Simulation summary

r2SCAN meta-GGA gives monoclinic Tl4Sb2O5 (space group Cm, monoclinic) a hole density of states mass of 2.5 m_e, an effective density of valence states at 300 K of 9.7e+19 per cm³ and a distance to the next valence band of 0.33 eV.